Simulation summary

With rev-vdW-DF2, we obtain for Al(acac)Cl adsorbed on Al/Rh-terminated RhAl(110) (acac: acetylacetonate) (remark: this method missed its lab check) a formation energy referenced to solid Al and gas-phase CH$_4$, H$_2$O, HCl and H$_2$ of 0.46 eV.

Calculations on F-precovered Mo(321) (5.4 F per nm²) with adsorbed MoF (lateral cell area: 1.11 nm²) with r²SCAN+rVV10//rev-vdW-DF2 (remark: the same calculation in rev-vdW-DF2 missed its lab check on clean surfaces; the layer rearranges into a higher form than its reference, and a lower one may exist) yield a formation energy w.r.t. Mo(s) + HF(g) + H$_2$(g) of -0.50 eV and a weakening of adsorption relative to the clean surface (positive if weaker) of 0.76 eV.

Calculations on the cyclo[CH(SiCl)CHCHCHCH] ring on the Ru/Si termination of CsCl-type RuSi(110) with rev-vdW-DF2 (remark: this method missed its lab check) yield a ΔE$_{form}$ (ref. HCl(g), SiH$_4$(g), CH$_4$(g), H$_2$(g)) of 3.07 eV.

Calculations on SiCl$_2$SiCl$_3$* on ScSi(010) (Sc/Si termination, cell with c < a < b) with optB88-vdW//rev-vdW-DF2 (remark: the same calculation in rev-vdW-DF2 missed its lab check; a bond is so stretched that an adsorbate may be little more than its pieces) yield a formation energy referenced to gas-phase HCl, SiH$_4$ and H$_2$ of -7.37 eV.

Calculations on Cl at an interstitial site in low-density amorphous InGaZnO$_4$, ρ = 5.53 g cm⁻³ (position occupied in the -1 charge state by chloride, with Zn–Cl bond distances of 2.27 and 2.49 Å, ε$_F$ at the CBM, Cl chemical potential taken from ½Cl$_2$) with HISS (remark: a learned potential made the glass; not checked against measurements; one site in one model) yield a formation energy in charge state -1 of -1.75 eV.

With rev-vdW-DF2, we obtain for Al(C2H5)Cp adsorbed on Al-terminated RuAl(100) (remark: this method missed its lab check) a formation energy w.r.t. Al(s) + CH$_4$(g) + H$_2$(g) of 6.15 eV.

With r²SCAN+rVV10//rev-vdW-DF2, we obtain for CH$_3$CH$_2$C(ads) on Ir(111) (remark: the same calculation in rev-vdW-DF2 missed its lab check) an E$_{form}$ using CH$_4$ gas and H$_2$ gas as references of 1.29 eV.

With HSE06 hybrid DFT, we obtain for the N_O defect in amorphous Ga$_2$O$_3$ (in place of an O atom that had three Ga neighbors at 1.90, 1.90 and 1.98 Å, Fermi level at the bottom of the conduction band, with 1/2 N$_2$ and 1/2 O$_2$ as references) (remark: a learned potential made the glass; not checked against measurements, and a related check on crystals missed; a single hole may be bound too weakly; one site in one model) a formation energy in charge state 0 of 4.58 eV.

Calculations on AlClI adsorbed on the Al/Ni-terminated NiAl(110) surface with rev-vdW-DF2 (remark: this method missed its lab check; some starts fell apart, so it may be short-lived) yield a formation energy relative to Al(s), HCl(g), HI(g) and H$_2$(g) of -3.41 eV.

Calculations on SiHCl$_2$(ads) on Ni(111) with optB88-vdW//rev-vdW-DF2 (remark: the same calculation in rev-vdW-DF2 missed its lab check; some starts fell apart, so it may be short-lived) yield a formation energy referenced to gas-phase HCl, SiH$_4$ and H$_2$ of -2.95 eV.

Calculations on an O vacancy filled by one H in amorphous In-Ga-Zn oxide, In:Ga:Zn atomic ratio 5:1:6 (Fermi level at the CBM, ½O$_2$ and ½H$_2$ as reference states, averaged over 5 sites with 2 In and 2 Zn as nearest neighbors) with HSE06 hybrid DFT (remark: a learned potential made the glass; not checked against measurements; some of its traps are shallow in r2SCAN, and may ionise in a larger cell) yield a formation energy in charge state -1 of 4.27 eV.

With r2SCAN meta-GGA, we obtain for an interstitial O2 molecule in amorphous In-Ga-Zn oxide (In:Ga:Zn = 1:3:2) (at a site beside a void where it rests at charge 0 as a triplet O2 molecule, with O bonded to no metal, and O bonded to no metal, Fermi level at the conduction band minimum, against O2 gas) (remark: a learned potential made the glass; not checked against measurements, and a related check on crystals missed; without dispersion; one site in one model) a formation energy in charge state 0 of 0.53 eV, a formation energy in charge state -1 of -0.37 eV and a formation energy in charge state -2 of -0.71 eV.

Calculations on Ti(CH3CH(CH3)O)2N adsorbed on N/Ti-terminated TiN(100) with rev-vdW-DF2 (remark: this method missed its lab check) yield a formation energy referenced to solid Ti and gas-phase CH$_4$, H$_2$O, NH$_3$ and H$_2$ of 0.09 eV.

With HSE06 hybrid DFT, we obtain for an N vacancy near the interface of SiO2 on Si3N4 (4.6 Å into the amorphous Si3N4 from interface 1, at a site bonded to 3 Si, Fermi level at the VBM of amorphous Si3N4, against N2 molecules) (remark: one site in one model; not checked against measurements) a defect formation energy in charge state 0 of 3.69 eV, a defect formation energy in charge state -1 of 6.74 eV and a defect formation energy in charge state -2 of 10.60 eV.

With rev-vdW-DF2, we obtain for CHCCHCHC adsorbed on Si-terminated NbSi2(10-12) (remark: this method missed its lab check) an E$_{form}$ using CH$_4$ gas and H$_2$ gas as references of 5.30 eV.

With optB88-vdW//rev-vdW-DF2, we obtain for Ti(CH3C(CH2)CH3)CpCl2 adsorbed on Al-terminated Al3Ti(110) (remark: the same calculation in rev-vdW-DF2 missed its lab check; some starts fell apart, so it may be short-lived) a formation energy relative to Ti(s), CH$_4$(g), HCl(g) and H$_2$(g) of 4.16 eV.

With HSE06 (relaxed in HSE06), we obtain for fluorine interstitial (F_i) in amorphous In-Zn oxide with In:Zn = 1:5 (site occupied as fluoride at defect charge -1, Zn cations 1.99, 2.15 and 2.15 Å from F, electron chemical potential at the CBM, ½F$_2$ reference state) (remark: a learned potential made the glass; not checked against measurements; one site in one model) a formation energy in charge state -1 of -2.75 eV.

With HSE06 hybrid DFT, we obtain for an interstitial O$_2$ molecule in 1:2:1 amorphous In-Ga-Zn oxide (ratio In:Ga:Zn) (at a site beside a void where it rests at charge 0 as a triplet O2 molecule, with O bonded to In at 2.59 Å, and O bonded to In at 2.45 Å, Fermi level at the conduction band minimum, against O2 gas) (remark: a learned potential made the glass; not checked against measurements, and a related check on crystals missed; without dispersion; one site in one model; includes a lasting rearrangement of the glass) a formation energy in charge state -1 of -0.66 eV.

With RPBE//rev-vdW-DF2, we obtain for H adatom on Rh(111) precovered with 6.0 NH per nm² (lateral cell area: 1.01 nm²) (remark: the same calculation in rev-vdW-DF2 missed its lab check on clean surfaces) an energy of formation from H$_2$(g) of -0.26 eV and a weakening of adsorption relative to the clean surface (positive if weaker) of 0.11 eV.

With optB88-vdW//rev-vdW-DF2, we obtain for CH2CNC(ads) on Co(0001) (remark: the same calculation in rev-vdW-DF2 missed its lab check) a formation energy referenced to gas-phase CH$_4$, NH$_3$ and H$_2$ of 4.77 eV.

With r²SCAN+rVV10//rev-vdW-DF2, we obtain for CH$_3$CCHC(CH$_3$)O adsorbed on the Al/Co-terminated CoAl(110) surface (remark: the same calculation in rev-vdW-DF2 missed its lab check; the slab's lower magnetic state isn't used) a formation energy referenced to gas-phase CH$_4$, H$_2$O and H$_2$ of 4.30 eV.

Calculations on oxygen interstitial (O_i) in a-In-Ga-Zn-O with In:Ga:Zn = 3:2:1 (at a site where it rests at charge 0 as a peroxide ion, with O bonded to Ga at 1.94 Å, Ga at 2.00 Å, and O bonded to Zn at 1.97 Å, Zn at 2.35 Å, Fermi level at the conduction band minimum, against ½O2) with DD-PBE0 (remark: a learned potential made the glass; not checked against measurements, and a related check on crystals missed; a single hole may be bound too weakly; one site in one model) yield a formation energy in charge state -1 of 0.11 eV.

Calculations on an interstitial H2O (molecular or as 2 OH) in a-In-Ga-Zn-O with In:Ga:Zn = 3:1:1 (at a site beside a void where it rests at charge 0 as two hydroxyls, with O bonded to In at 2.15 Å, In at 2.19 Å, In at 2.23 Å, and O bonded to Ga at 2.14 Å, In at 2.25 Å, In at 2.32 Å, Fermi level at the conduction band minimum, against water vapour) with HISS (remark: a learned potential made the glass; not checked against measurements, and a related check on crystals missed; without dispersion; one site in one model) yield a formation energy in charge state 0 of -1.32 eV.

With rev-vdW-DF2, we obtain for atomic N adsorbed on Mo/Si-terminated tetragonal MoSi2(110) (remark: this method missed its lab check) an E$_{form}$ using NH$_3$ gas and H$_2$ gas as references of -0.52 eV.

Calculations on SiCl$_2$F(ads) on IrSi(011) (b < a < c setting) with outermost Si layer with r²SCAN+rVV10//rev-vdW-DF2 (remark: the same calculation in rev-vdW-DF2 missed its lab check; some starts fell apart, so it may be short-lived) yield a ΔE$_{form}$ (ref. HF(g), SiH$_4$(g), HCl(g), H$_2$(g)) of -4.72 eV.

Calculations on the Cl_O defect in a-In-Ga-O (In/Ga = 2/1) (relative to half a molecule each of Cl$_2$ and O$_2$, electron chemical potential at the CBM, O site with original nearest neighbours Ga at 1.85, 1.87 Å and In at 2.30 Å) with HISS (remark: a learned potential made the glass; not checked against measurements; one site in one model; may include the glass's own relaxation; includes a lasting rearrangement of the glass) yield a formation energy in charge state -1 of 2.71 eV.

Calculations on H_i near the a-HfO$_2$/a-Al$_2$O$_3$ interface (site in a-Al$_2$O$_3$ at 1.9 Å from interface no. 2, bound to 1 O in the +1 state and to 2 Hf in the -1 state, Fermi energy at the a-HfO$_2$ valence band edge, vs. H$_2$ molecules) with HSE06 hybrid DFT (remark: one site in one model; its depth differs with its charge; not checked against measurements) yield a defect formation energy in charge state -1 of 4.17 eV.

Calculations on chlorine interstitial (Cl_i) in a-In-Ga-Zn-O with In:Ga:Zn = 2:1:2 (at a site where it rests at charge -1 as a chloride ion, with Cl bonded to Zn at 2.45 Å, In at 2.58 Å, Zn at 2.63 Å, In at 2.76 Å, Fermi level at the conduction band minimum, against ½Cl2) with HISS (remark: a learned potential made the glass; not checked against measurements; one site in one model) yield a formation energy in charge state -1 of -0.90 eV.

Calculations on CCCC adsorbed on Ru(10-11) with rev-vdW-DF2 (remark: this method missed its lab check) yield an E$_{form}$ using CH$_4$ gas and H$_2$ gas as references of 5.34 eV.

Calculations on Si in place of C close to the boundary between the SiO$_2$ film and the 4H-SiC(1$\bar{1}$00) substrate (0.2 Å into the amorphous SiO2 from interface 1, at a site bonded to 1 O + 3 Si, Fermi level at the VBM of 4H-SiC, against Si and graphite) with r2SCAN meta-GGA (remark: one site in one model; a lower electronic state wasn't relaxed; includes a wider rearrangement of the stack; not checked against measurements) yield a defect formation energy in charge state +2 of 0.62 eV.

With RPBE//rev-vdW-DF2, we obtain for SiF$_2$I adsorbed on the (010) surface of NiSi with mixed Ni/Si termination (lattice parameters b < a < c) (remark: the same calculation in rev-vdW-DF2 missed its lab check) a ΔE$_{form}$ (ref. HF(g), SiH$_4$(g), HI(g), H$_2$(g)) of -3.20 eV.

With DD-PBE0, we obtain for the N_O defect in a-In-Ga-O (In/Ga = 1/5) (in place of an O atom that had three Ga neighbors at 1.84, 1.90 and 1.98 Å, Fermi level at the bottom of the conduction band, with 1/2 N$_2$ and 1/2 O$_2$ as references) (remark: a learned potential made the glass; not checked against measurements, and a related check on crystals missed; one site in one model; includes a lasting rearrangement of the glass) a formation energy in charge state -1 of 2.98 eV.